DFT-PBEsol gives Al3YO6 (R3) (under uniaxial strain of +0.8% in the [0001] direction) an average electron effective mass of 0.42 m_0. PBE+D3 gives β-Si3N4 (P63/m) a theoretical E_gap of 4.31 eV. In experiments on Si3N4 (amorphous), the band gap is 5.0 eV (approximate value). HSE03 gives VTaSe5 (Pm) (biaxial ε_∥ = -1%, (001) plane) a theoretical minimum direct band gap of 0.743 eV. rev-vdW-DF2 gives W2SSe3 (P3m1) (-3.6% biaxial strain in the (0001) plane, other dimensions held) an average electron effective mass of 0.39 m_0. DFT-PBEsol predicts that ordered ZnS0.5Se0.5 (Cm) (biaxial ε_∥ = -1%, (100) plane) has an average electron effective mass of 0.13 m_0. EAM (force field) gives Co3Pd (R-3m) (-1% biaxial strain in the (0001) plane) a strain energy of 2.503 meV/atom and a mean in-plane stress σ_∥ (positive = tensile) of -3.331 GPa. PW91 gives ordered Ni2In1.5Al1.5 (P2/m) an electronic density of states near the Fermi level (within about 0.2 eV) of 0.314 states/eV per atom. DFT-PBE gives PtAuNiAl (Pmmm) (at 9 GPa) (remark: doubtful) an electronic density of states near the Fermi level (within about 0.2 eV) of 0.230 states/eV per atom. DFT-PBE gives In7Sb (P-6m2) (remark: doubtful) an electronic density of states near the Fermi level (within about 0.2 eV) of 0.510 states/eV per atom. rev-vdW-DF2 gives PtZrS4 (P2/m) an average electron effective mass of 0.43 m_0. DFT-PBEsol predicts that lutetium orthoniobate (LuNbO4) (P2/c) (remark: without LO-TO splitting) has an ω_max(Γ) of 796 cm⁻¹. DFT-PBEsol gives WHf3O8 (Pmmm) (biaxial ε_∥ = +2%, (001) plane) (remark: doubtful: the average over energy may be far from the value at the Fermi level itself, and can even change the other way) an electronic density of states near the Fermi level (within about 0.4 eV) of 0.411 states/eV per atom. DFT-PBEsol gives AlGa2Sb3 (I-4m2) a c13 of 38.42 GPa, a c33 of 80.54 GPa, a c44 of 38.44 GPa, a VRH Poisson's ratio of 0.256, a theoretical Vickers hardness (H_v, empirical model) of 4.647 GPa and a polycrystalline longitudinal elastic wave velocity v_l of 4.314 km s⁻¹. DFT-PBEsol predicts that InScSi2O7 (C2) has an average electron effective mass of 0.52 m_0. DFT-PBEsol predicts that ordered Zr0.5Ti0.5Ge (Amm2) has an electronic density of states near the Fermi level (within about 0.2 eV) of 0.439 states/eV per atom and an average Fermi velocity of 3.538 10⁵ m/s. DFT-PBEsol gives manganese(II) metasilicate (MnSiO3) (R3c) (at 2.5 gigapascals) a theoretical E_gap of 2.28 eV.